Simulation summary

[Boltzmann equation in the hybrid HSE06, with Te's mass set to 74.9] tetragonal CuGa3As2Te2 (No. 115), temperature: 300, mass of: Te, mass: 74.9: mean lattice thermal conductivity at 300 K by the Boltzmann equation in HSE06, with one element's mass changed = 12.49 W/(m K), lattice thermal conductivity in its best direction at 300 K by the Boltzmann equation in HSE06, with one element's mass changed = 14.17 W/(m K), lattice thermal conductivity in its worst direction at 300 K by the Boltzmann equation in HSE06, with one element's mass changed = 9.13 W/(m K), ratio of the best direction's lattice thermal conductivity to the worst's at 300 K by the Boltzmann equation in HSE06, with one element's mass changed = 1.55, mean lattice thermal conductivity with one isotope of each element at 300 K by the Boltzmann equation in HSE06, with one element's mass changed = 12.67 W/(m K), mean width of the phonons, as a share of their frequency, at 300 K by the Boltzmann equation in HSE06, with one element's mass changed = 1.07 %
[Boltzmann equation in the hybrid HSE06, with Sc's mass set to 175] wolframite-type ScNbO4 (No. 13), temperature: 300, mass of: Sc, mass: 175.0: mean lattice thermal conductivity at 300 K by the Boltzmann equation in HSE06, with one element's mass changed = 7.29 W/(m K), lattice thermal conductivity in its best direction at 300 K by the Boltzmann equation in HSE06, with one element's mass changed = 9.59 W/(m K), lattice thermal conductivity in its worst direction at 300 K by the Boltzmann equation in HSE06, with one element's mass changed = 4.64 W/(m K), ratio of the best direction's lattice thermal conductivity to the worst's at 300 K by the Boltzmann equation in HSE06, with one element's mass changed = 2.06, mean lattice thermal conductivity with one isotope of each element at 300 K by the Boltzmann equation in HSE06, with one element's mass changed = 7.29 W/(m K), mean width of the phonons, as a share of their frequency, at 300 K by the Boltzmann equation in HSE06, with one element's mass changed = 1.89 %
[Boltzmann equation in the hybrid HSE06, with Cd's mass set to 65.4] hexagonal CdS (No. 186), temperature: 300, mass of: Cd, mass: 65.4: mean lattice thermal conductivity at 300 K by the Boltzmann equation in HSE06, with one element's mass changed = 14.30 W/(m K), lattice thermal conductivity in its best direction at 300 K by the Boltzmann equation in HSE06, with one element's mass changed = 15.35 W/(m K), lattice thermal conductivity in its worst direction at 300 K by the Boltzmann equation in HSE06, with one element's mass changed = 12.21 W/(m K), ratio of the best direction's lattice thermal conductivity to the worst's at 300 K by the Boltzmann equation in HSE06, with one element's mass changed = 1.26, mean lattice thermal conductivity with one isotope of each element at 300 K by the Boltzmann equation in HSE06, with one element's mass changed = 14.86 W/(m K), mean width of the phonons, as a share of their frequency, at 300 K by the Boltzmann equation in HSE06, with one element's mass changed = 1.78 %
[Boltzmann equation in the hybrid HSE06, with Bi's mass set to 70] tetragonal BiGa2S4 (No. 126), temperature: 300, mass of: Bi, mass: 70.0: mean lattice thermal conductivity at 300 K by the Boltzmann equation in HSE06, with one element's mass changed = 4.71 W/(m K), lattice thermal conductivity in its best direction at 300 K by the Boltzmann equation in HSE06, with one element's mass changed = 6.66 W/(m K), lattice thermal conductivity in its worst direction at 300 K by the Boltzmann equation in HSE06, with one element's mass changed = 3.73 W/(m K), ratio of the best direction's lattice thermal conductivity to the worst's at 300 K by the Boltzmann equation in HSE06, with one element's mass changed = 1.78, mean lattice thermal conductivity with one isotope of each element at 300 K by the Boltzmann equation in HSE06, with one element's mass changed = 4.79 W/(m K), mean width of the phonons, as a share of their frequency, at 300 K by the Boltzmann equation in HSE06, with one element's mass changed = 1.65 %
[Boltzmann equation in the hybrid HSE06, with Lu's mass set to 150.4] cubic Lu3Au3Bi4 (No. 220), temperature: 300, mass of: Lu, mass: 150.4: mean lattice thermal conductivity at 300 K by the Boltzmann equation in HSE06, with one element's mass changed = 0.89 W/(m K), lattice thermal conductivity in its best direction at 300 K by the Boltzmann equation in HSE06, with one element's mass changed = 0.89 W/(m K), lattice thermal conductivity in its worst direction at 300 K by the Boltzmann equation in HSE06, with one element's mass changed = 0.89 W/(m K), ratio of the best direction's lattice thermal conductivity to the worst's at 300 K by the Boltzmann equation in HSE06, with one element's mass changed = 1.00, mean lattice thermal conductivity with one isotope of each element at 300 K by the Boltzmann equation in HSE06, with one element's mass changed = 0.89 W/(m K), mean width of the phonons, as a share of their frequency, at 300 K by the Boltzmann equation in HSE06, with one element's mass changed = 2.19 %
[Boltzmann equation in the hybrid HSE06, with Cu's mass set to 24] monoclinic Cu2NiSiO5 (No. 12), temperature: 300, grain: 20, mass of: Cu, mass: 24.0 (remark: without scattering by spins): mean lattice thermal conductivity at 300 K by the Boltzmann equation in HSE06, with one element's mass changed = 6.19 W/(m K), lattice thermal conductivity in its best direction at 300 K by the Boltzmann equation in HSE06, with one element's mass changed = 9.02 W/(m K), lattice thermal conductivity in its worst direction at 300 K by the Boltzmann equation in HSE06, with one element's mass changed = 3.88 W/(m K), ratio of the best direction's lattice thermal conductivity to the worst's at 300 K by the Boltzmann equation in HSE06, with one element's mass changed = 2.33, mean lattice thermal conductivity with one isotope of each element at 300 K by the Boltzmann equation in HSE06, with one element's mass changed = 6.21 W/(m K), lattice thermal conductivity along a at 300 K by the Boltzmann equation in HSE06, with one element's mass changed = 6.78 W/(m K)
[Boltzmann equation in the hybrid HSE06, with Eu's mass set to 40.1] monoclinic EuGd2Te4 (No. 10), temperature: 300, mass of: Eu, mass: 40.1 (remark: without scattering by spins): mean lattice thermal conductivity at 300 K by the Boltzmann equation in HSE06, with one element's mass changed = 2.52 W/(m K), lattice thermal conductivity in its best direction at 300 K by the Boltzmann equation in HSE06, with one element's mass changed = 3.34 W/(m K), lattice thermal conductivity in its worst direction at 300 K by the Boltzmann equation in HSE06, with one element's mass changed = 1.54 W/(m K), ratio of the best direction's lattice thermal conductivity to the worst's at 300 K by the Boltzmann equation in HSE06, with one element's mass changed = 2.17, mean lattice thermal conductivity with one isotope of each element at 300 K by the Boltzmann equation in HSE06, with one element's mass changed = 2.56 W/(m K), lattice thermal conductivity along a at 300 K by the Boltzmann equation in HSE06, with one element's mass changed = 2.56 W/(m K)
[Boltzmann equation in the hybrid HSE06, with Sc's mass set to 69.7] calcite-type ScBO3, temperature: 300, mass of: Sc, mass: 69.7: mean lattice thermal conductivity at 300 K by the Boltzmann equation in HSE06, with one element's mass changed = 14.41 W/(m K), lattice thermal conductivity in its best direction at 300 K by the Boltzmann equation in HSE06, with one element's mass changed = 14.86 W/(m K), lattice thermal conductivity in its worst direction at 300 K by the Boltzmann equation in HSE06, with one element's mass changed = 13.52 W/(m K), ratio of the best direction's lattice thermal conductivity to the worst's at 300 K by the Boltzmann equation in HSE06, with one element's mass changed = 1.10, mean lattice thermal conductivity with one isotope of each element at 300 K by the Boltzmann equation in HSE06, with one element's mass changed = 14.70 W/(m K), mean width of the phonons, as a share of their frequency, at 300 K by the Boltzmann equation in HSE06, with one element's mass changed = 1.40 %
[Boltzmann equation in the hybrid HSE06, with Li's mass set to 23] orthorhombic LiGaO2 (No. 33), temperature: 300, mass of: Li, mass: 23.0: mean lattice thermal conductivity at 300 K by the Boltzmann equation in HSE06, with one element's mass changed = 14.47 W/(m K), lattice thermal conductivity in its best direction at 300 K by the Boltzmann equation in HSE06, with one element's mass changed = 15.70 W/(m K), lattice thermal conductivity in its worst direction at 300 K by the Boltzmann equation in HSE06, with one element's mass changed = 13.21 W/(m K), ratio of the best direction's lattice thermal conductivity to the worst's at 300 K by the Boltzmann equation in HSE06, with one element's mass changed = 1.19, mean lattice thermal conductivity with one isotope of each element at 300 K by the Boltzmann equation in HSE06, with one element's mass changed = 15.01 W/(m K), mean width of the phonons, as a share of their frequency, at 300 K by the Boltzmann equation in HSE06, with one element's mass changed = 1.24 %
[Boltzmann equation in the hybrid HSE06, with Al's mass set to 75] tetragonal Al2GeTe (No. 122), temperature: 300, mass of: Al, mass: 75.0: mean lattice thermal conductivity at 300 K by the Boltzmann equation in HSE06, with one element's mass changed = 13.09 W/(m K), lattice thermal conductivity in its best direction at 300 K by the Boltzmann equation in HSE06, with one element's mass changed = 13.21 W/(m K), lattice thermal conductivity in its worst direction at 300 K by the Boltzmann equation in HSE06, with one element's mass changed = 12.83 W/(m K), ratio of the best direction's lattice thermal conductivity to the worst's at 300 K by the Boltzmann equation in HSE06, with one element's mass changed = 1.03, mean lattice thermal conductivity with one isotope of each element at 300 K by the Boltzmann equation in HSE06, with one element's mass changed = 13.40 W/(m K), mean width of the phonons, as a share of their frequency, at 300 K by the Boltzmann equation in HSE06, with one element's mass changed = 0.80 %
[Boltzmann equation in the hybrid HSE06, with Mg's mass set to 39.3] wurtzite MgTe (P63mc), temperature: 300, mass of: Mg, mass: 39.3: mean lattice thermal conductivity at 300 K by the Boltzmann equation in HSE06, with one element's mass changed = 12.51 W/(m K), lattice thermal conductivity in its best direction at 300 K by the Boltzmann equation in HSE06, with one element's mass changed = 13.30 W/(m K), lattice thermal conductivity in its worst direction at 300 K by the Boltzmann equation in HSE06, with one element's mass changed = 12.11 W/(m K), ratio of the best direction's lattice thermal conductivity to the worst's at 300 K by the Boltzmann equation in HSE06, with one element's mass changed = 1.10, mean lattice thermal conductivity with one isotope of each element at 300 K by the Boltzmann equation in HSE06, with one element's mass changed = 13.12 W/(m K), mean width of the phonons, as a share of their frequency, at 300 K by the Boltzmann equation in HSE06, with one element's mass changed = 0.81 %
[Boltzmann equation in the hybrid HSE06, with Cu's mass set to 254] tetragonal Y5CuS4 (No. 87), temperature: 300, mass of: Cu, mass: 254.0 (remark: without scattering by electrons; metallic, and in good metals electrons carry most of the heat; the lattice part leaves out scattering by electrons, so may be too high): mean lattice thermal conductivity at 300 K by the Boltzmann equation in HSE06, with one element's mass changed = 10.10 W/(m K), lattice thermal conductivity in its best direction at 300 K by the Boltzmann equation in HSE06, with one element's mass changed = 12.46 W/(m K), lattice thermal conductivity in its worst direction at 300 K by the Boltzmann equation in HSE06, with one element's mass changed = 8.91 W/(m K), ratio of the best direction's lattice thermal conductivity to the worst's at 300 K by the Boltzmann equation in HSE06, with one element's mass changed = 1.40, mean lattice thermal conductivity with one isotope of each element at 300 K by the Boltzmann equation in HSE06, with one element's mass changed = 10.47 W/(m K), lattice thermal conductivity along a at 300 K by the Boltzmann equation in HSE06, with one element's mass changed = 8.91 W/(m K)
[Boltzmann equation in the hybrid HSE06, with Ca's mass set to 24.3] Ca2InSbN4 (Pmn21), temperature: 300, grain: 20, mass of: Ca, mass: 24.3: mean lattice thermal conductivity at 300 K by the Boltzmann equation in HSE06, with one element's mass changed = 19.51 W/(m K), lattice thermal conductivity in its best direction at 300 K by the Boltzmann equation in HSE06, with one element's mass changed = 26.02 W/(m K), lattice thermal conductivity in its worst direction at 300 K by the Boltzmann equation in HSE06, with one element's mass changed = 12.15 W/(m K), ratio of the best direction's lattice thermal conductivity to the worst's at 300 K by the Boltzmann equation in HSE06, with one element's mass changed = 2.14, mean lattice thermal conductivity with one isotope of each element at 300 K by the Boltzmann equation in HSE06, with one element's mass changed = 19.73 W/(m K), mean width of the phonons, as a share of their frequency, at 300 K by the Boltzmann equation in HSE06, with one element's mass changed = 0.85 %
[Boltzmann equation in the hybrid HSE06, with Sn's mass set to 47.9] triclinic AgSnF6 (No. 2), temperature: 300, mass of: Sn, mass: 47.9 (remark: without scattering by spins): mean lattice thermal conductivity at 300 K by the Boltzmann equation in HSE06, with one element's mass changed = 1.75 W/(m K), lattice thermal conductivity in its best direction at 300 K by the Boltzmann equation in HSE06, with one element's mass changed = 2.45 W/(m K), lattice thermal conductivity in its worst direction at 300 K by the Boltzmann equation in HSE06, with one element's mass changed = 0.89 W/(m K), ratio of the best direction's lattice thermal conductivity to the worst's at 300 K by the Boltzmann equation in HSE06, with one element's mass changed = 2.73, mean lattice thermal conductivity with one isotope of each element at 300 K by the Boltzmann equation in HSE06, with one element's mass changed = 1.75 W/(m K), lattice thermal conductivity along a at 300 K by the Boltzmann equation in HSE06, with one element's mass changed = 1.90 W/(m K)
[Boltzmann equation in the hybrid HSE06, with Mg's mass set to 200.6] MgHgTe2 (I-42d), temperature: 300, mass of: Mg, mass: 200.6: mean lattice thermal conductivity at 300 K by the Boltzmann equation in HSE06, with one element's mass changed = 1.94 W/(m K), lattice thermal conductivity in its best direction at 300 K by the Boltzmann equation in HSE06, with one element's mass changed = 1.97 W/(m K), lattice thermal conductivity in its worst direction at 300 K by the Boltzmann equation in HSE06, with one element's mass changed = 1.88 W/(m K), ratio of the best direction's lattice thermal conductivity to the worst's at 300 K by the Boltzmann equation in HSE06, with one element's mass changed = 1.05, mean lattice thermal conductivity with one isotope of each element at 300 K by the Boltzmann equation in HSE06, with one element's mass changed = 1.95 W/(m K), mean width of the phonons, as a share of their frequency, at 300 K by the Boltzmann equation in HSE06, with one element's mass changed = 3.49 %
[Boltzmann equation in the hybrid HSE06, with Te's mass set to 79] rhombohedral CuCrTe2 (No. 160), temperature: 300, mass of: Te, mass: 79.0 (remark: without scattering by electrons or spins, k-mesh untested; metallic, and in good metals electrons carry most of the heat; the lattice part leaves out scattering by electrons, so may be too high): mean lattice thermal conductivity at 300 K by the Boltzmann equation in HSE06, with one element's mass changed = 3.48 W/(m K), lattice thermal conductivity in its best direction at 300 K by the Boltzmann equation in HSE06, with one element's mass changed = 3.82 W/(m K), lattice thermal conductivity in its worst direction at 300 K by the Boltzmann equation in HSE06, with one element's mass changed = 2.80 W/(m K), ratio of the best direction's lattice thermal conductivity to the worst's at 300 K by the Boltzmann equation in HSE06, with one element's mass changed = 1.37, mean lattice thermal conductivity with one isotope of each element at 300 K by the Boltzmann equation in HSE06, with one element's mass changed = 3.50 W/(m K), lattice thermal conductivity along a at 300 K by the Boltzmann equation in HSE06, with one element's mass changed = 3.82 W/(m K)
[Boltzmann equation in the hybrid HSE06, with Se's mass set to 127.6] wurtzite MgSe, temperature: 300, mass of: Se, mass: 127.6: mean lattice thermal conductivity at 300 K by the Boltzmann equation in HSE06, with one element's mass changed = 21.73 W/(m K), lattice thermal conductivity in its best direction at 300 K by the Boltzmann equation in HSE06, with one element's mass changed = 24.88 W/(m K), lattice thermal conductivity in its worst direction at 300 K by the Boltzmann equation in HSE06, with one element's mass changed = 20.15 W/(m K), ratio of the best direction's lattice thermal conductivity to the worst's at 300 K by the Boltzmann equation in HSE06, with one element's mass changed = 1.23, mean lattice thermal conductivity with one isotope of each element at 300 K by the Boltzmann equation in HSE06, with one element's mass changed = 24.22 W/(m K), mean width of the phonons, as a share of their frequency, at 300 K by the Boltzmann equation in HSE06, with one element's mass changed = 0.82 %
[Boltzmann equation in the hybrid HSE06, with Mg's mass set to 65.4] orthorhombic MgSnN2 (No. 33), temperature: 300, grain: 20, mass of: Mg, mass: 65.4: mean lattice thermal conductivity at 300 K by the Boltzmann equation in HSE06, with one element's mass changed = 51.00 W/(m K), lattice thermal conductivity in its best direction at 300 K by the Boltzmann equation in HSE06, with one element's mass changed = 56.05 W/(m K), lattice thermal conductivity in its worst direction at 300 K by the Boltzmann equation in HSE06, with one element's mass changed = 46.17 W/(m K), ratio of the best direction's lattice thermal conductivity to the worst's at 300 K by the Boltzmann equation in HSE06, with one element's mass changed = 1.21, mean lattice thermal conductivity with one isotope of each element at 300 K by the Boltzmann equation in HSE06, with one element's mass changed = 61.76 W/(m K), mean width of the phonons, as a share of their frequency, at 300 K by the Boltzmann equation in HSE06, with one element's mass changed = 0.41 %
[Boltzmann equation in the hybrid HSE06, with Ti's mass set to 178.5] orthorhombic In2TiO5 (No. 62), temperature: 300, mass of: Ti, mass: 178.5: mean lattice thermal conductivity at 300 K by the Boltzmann equation in HSE06, with one element's mass changed = 4.44 W/(m K), lattice thermal conductivity in its best direction at 300 K by the Boltzmann equation in HSE06, with one element's mass changed = 5.42 W/(m K), lattice thermal conductivity in its worst direction at 300 K by the Boltzmann equation in HSE06, with one element's mass changed = 3.73 W/(m K), ratio of the best direction's lattice thermal conductivity to the worst's at 300 K by the Boltzmann equation in HSE06, with one element's mass changed = 1.45, mean lattice thermal conductivity with one isotope of each element at 300 K by the Boltzmann equation in HSE06, with one element's mass changed = 4.47 W/(m K), mean width of the phonons, as a share of their frequency, at 300 K by the Boltzmann equation in HSE06, with one element's mass changed = 3.63 %
[Boltzmann equation in the hybrid HSE06, with Hf's mass set to 50.9] orthorhombic HfV2O6 (No. 60), temperature: 300, mass of: Hf, mass: 50.9 (remark: without scattering by spins): mean lattice thermal conductivity at 300 K by the Boltzmann equation in HSE06, with one element's mass changed = 4.26 W/(m K), lattice thermal conductivity in its best direction at 300 K by the Boltzmann equation in HSE06, with one element's mass changed = 4.83 W/(m K), lattice thermal conductivity in its worst direction at 300 K by the Boltzmann equation in HSE06, with one element's mass changed = 3.93 W/(m K), ratio of the best direction's lattice thermal conductivity to the worst's at 300 K by the Boltzmann equation in HSE06, with one element's mass changed = 1.23, mean lattice thermal conductivity with one isotope of each element at 300 K by the Boltzmann equation in HSE06, with one element's mass changed = 4.29 W/(m K), lattice thermal conductivity along a at 300 K by the Boltzmann equation in HSE06, with one element's mass changed = 3.93 W/(m K)
[Boltzmann equation in the hybrid HSE06, with Ba's mass set to 34.3] cubic BaSnO3 (No. 221), temperature: 300, mass of: Ba, mass: 34.3: mean lattice thermal conductivity at 300 K by the Boltzmann equation in HSE06, with one element's mass changed = 10.71 W/(m K), lattice thermal conductivity in its best direction at 300 K by the Boltzmann equation in HSE06, with one element's mass changed = 10.71 W/(m K), lattice thermal conductivity in its worst direction at 300 K by the Boltzmann equation in HSE06, with one element's mass changed = 10.71 W/(m K), ratio of the best direction's lattice thermal conductivity to the worst's at 300 K by the Boltzmann equation in HSE06, with one element's mass changed = 1.00, mean lattice thermal conductivity with one isotope of each element at 300 K by the Boltzmann equation in HSE06, with one element's mass changed = 10.88 W/(m K), mean width of the phonons, as a share of their frequency, at 300 K by the Boltzmann equation in HSE06, with one element's mass changed = 2.08 %
[Boltzmann equation in the hybrid HSE06, with O's mass set to 64] β-PtO2, temperature: 300, grain: 20, mass of: O, mass: 64.0: mean lattice thermal conductivity at 300 K by the Boltzmann equation in HSE06, with one element's mass changed = 26.21 W/(m K), lattice thermal conductivity in its best direction at 300 K by the Boltzmann equation in HSE06, with one element's mass changed = 34.87 W/(m K), lattice thermal conductivity in its worst direction at 300 K by the Boltzmann equation in HSE06, with one element's mass changed = 21.80 W/(m K), ratio of the best direction's lattice thermal conductivity to the worst's at 300 K by the Boltzmann equation in HSE06, with one element's mass changed = 1.60, mean lattice thermal conductivity with one isotope of each element at 300 K by the Boltzmann equation in HSE06, with one element's mass changed = 26.45 W/(m K), mean width of the phonons, as a share of their frequency, at 300 K by the Boltzmann equation in HSE06, with one element's mass changed = 0.82 %
[Boltzmann equation in the hybrid HSE06, with Na's mass set to 92] monoclinic NaP4N7 (No. 15), temperature: 300, mass of: Na, mass: 92.0: mean lattice thermal conductivity at 300 K by the Boltzmann equation in HSE06, with one element's mass changed = 12.83 W/(m K), mean lattice thermal conductivity with one isotope of each element at 300 K by the Boltzmann equation in HSE06, with one element's mass changed = 12.84 W/(m K), mean width of the phonons, as a share of their frequency, at 300 K by the Boltzmann equation in HSE06, with one element's mass changed = 1.16 %, share of the lattice thermal conductivity that is tunnelling between modes at 300 K by the Boltzmann equation in HSE06, with one element's mass changed = 3.79 %, share of the heat-carrying phonons' scattering that is by four-phonon collisions at 300 K by the Boltzmann equation in HSE06, with one element's mass changed = 9.1 %, free path beyond which half of the heat is carried at 300 K by the Boltzmann equation in HSE06, with one element's mass changed = 16.2 nm
[Boltzmann equation in the hybrid HSE06, with Ba's mass set to 275] Ba2LuSbO6 (Fm-3m), temperature: 300, mass of: Ba, mass: 275.0: mean lattice thermal conductivity at 300 K by the Boltzmann equation in HSE06, with one element's mass changed = 4.01 W/(m K), lattice thermal conductivity in its best direction at 300 K by the Boltzmann equation in HSE06, with one element's mass changed = 4.01 W/(m K), lattice thermal conductivity in its worst direction at 300 K by the Boltzmann equation in HSE06, with one element's mass changed = 4.01 W/(m K), ratio of the best direction's lattice thermal conductivity to the worst's at 300 K by the Boltzmann equation in HSE06, with one element's mass changed = 1.00, mean lattice thermal conductivity with one isotope of each element at 300 K by the Boltzmann equation in HSE06, with one element's mass changed = 4.02 W/(m K), mean width of the phonons, as a share of their frequency, at 300 K by the Boltzmann equation in HSE06, with one element's mass changed = 2.45 %